Compound, System, Method, Remark, Result
glassy InGaZnO4, "O atom (bonded to 1 In, 1 Ga and 1 Zn; 2.93 Å from the defect) at interstitial H (charge +1; as a hydroxyl; nearest metals In at 2.5 Å, Ga at 2.6 Å, Ga at 2.7 Å, Zn at 2.7 Å and In at 3.0 Å)", LAK on r2SCAN geometries, such values missed their lab check; a learned potential made the glass, ¹⁷O quadrupole coupling C_Q (eQV_zz/h) -4.55 MHz
a free-standing (211) film of 5 cation layers cut from antipolar orthorhombic (Pbca) HfO2, "indexed on a 10.0 × 5.2 × 5.0 Å cell, at +3% biaxial strain, bare", r2SCAN+rVV10, this method missed its lab check, cation layer 1–2 spacing change vs. bulk (layer 1 on the higher-E_vac side) 0.1 %; cation layer 2–3 spacing change vs. bulk (layer 1 on the higher-E_vac side) -1.0 %; cation layer 3–4 spacing change vs. bulk (layer 1 on the higher-E_vac side) -0.4 %; cation layer 4–5 spacing change vs. bulk (layer 1 on the higher-E_vac side) 0.0 %
"free-standing GeO2 in the rutile structure (P42/mnm, (100) slab, thickness = 5 cation layers)", clean surface, r2SCAN+rVV10, not checked against measurements, "average Bader charge per cation in cation layer 1 from each surface, both sides averaged 2.45 e; average Bader charge per cation in cation layer 2 from each surface, both sides averaged 2.58 e; average Bader charge per cation in cation layer 3 from each surface, both sides averaged 2.59 e"
"polar orthorhombic (Pca21) ZrO2 with Al on 6.25% of the cation sites, Ce on 3.12% of the cation sites and compensating vacancies on 1.56% of the O sites", "stress-free, one quasi-random Zr29Al2CeO63 cell, single domain, axis 1 the long one and 3 along the polarization as counted from fluorite", PBEsol, not checked against measurements, elastic constant C44 73 GPa; elastic constant C55 60 GPa; elastic constant C66 98 GPa
reaction Si(SiCl3)Cl2(g) + e⁻ → Si(SiCl3)Cl⁻(g) + Cl(g), -, CCSD(T)//ωB97X-D3(BJ), not checked against measurements, 0 K thermochemical limit for the reaction 1.06 eV
c-diindium trioxide, "Ta at the In position, charge +2, on the In site with 6 O at 2.13 to 2.23 Å, atom: O with 1 Ta at 1.97 Å and 3 In at 2.25 to 2.37 Å, 2.0 Å from the defect", PBEsol ΔSCF on r2SCAN geometries, such values missed their lab check, ΔBE(O 1s) vs. defect-free bulk 1.18 eV
cation-deficient rocksalt Al0.75Sc0.25N with 18.8% Ti and 6.25% compensating vacancies on the cation sublattice, "fully relaxed Al24Sc12Ti9N48 supercell, one special quasi-random structure", r2SCAN+rVV10, -, mean Bader charge on Al atoms 2.53 e; mean Bader charge on Sc atoms 1.89 e; mean Bader charge on Ti atoms 2.06 e; mean Bader charge on N atoms -2.12 e
otherwise H-covered Si(001)-2×1, "band of the bend of SiH bonded to Cl and two Si (the higher in wavenumber of 2 such; one mode per cell) at the reacting site before the step Cl* + H* → HCl(g) (with one atom from each of two neighbouring top atoms that aren't dimerised (SiH-Cl and SiH-H); each site atom also has an outer H), 2.4 nm² cell", PBEsol, "not checked against measurements; rough, from few k-points", IR intensity per cell summed over both in-plane directions 2.6 km/mol
clean Pt(111) surface, "reaction pyridine → C5H4N* + H* (by C-H scission), surface cell area 1.07 nm², p = 10 Pa", transition-state theory on optB88-vdW//r2SCAN+rVV10, r2SCAN+rVV10 missed its lab check on sticking probabilities; its electronic state is in doubt, Arrhenius activation energy of the reaction from the adsorbed state at 250 °C 0.62 eV; log10 of the forward rate constant from the adsorbed state (s⁻¹) at 250 °C 8.4; base-10 logarithm of the reverse rate coefficient in s⁻¹ at 250 °C 4.4; log10 of the reactive sticking coefficient at 250 °C 0.0
CO⁺ + CoH(CO) + 2e⁻ fragmentation channel of gas-phase CoH(CO)2 under electron impact, -, PBE0-D3(BJ)//ωB97X-D3(BJ), not checked against measurements, 0 K thermochemical limit for the reaction 14.97 eV
"H⁻ formation from gaseous GaH2Br by electron-induced ion-pair dissociation, leaving GaHBr⁺", -, ωB97M-V//ωB97X-D3(BJ), not checked against measurements, 0 K thermochemical limit for the reaction 9.89 eV
rock-salt MgO, "(001) film at +1% biaxial strain, space group I4/mmm, pseudocubic axes a ≤ b, single domain at 0 K and fixed strain", r2SCAN+rVV10 with PBEsol's Born charges and ε∞, "not checked against measurements; r2SCAN+rVV10 misses the rise in permittivity seen in real (Be,Mg)O films", through-thickness large-signal dielectric constant κ for a ±1 MV/cm field swing 8.69; induced polarization along the film normal at E = 1 MV/cm 0.68 μC/cm²; capacitive energy density at 1 MV/cm (E ⊥ film plane) 0.34 J/cm³